First-principles data

Crystal & Symmetry & System & Method & Ionisation energy [eV] \\
\hline
Al3 B1 N1 P3(010) surface & No. 8 & t$_{film}$ = 7.0 Å & r²SCAN+D4 & 5.57 \\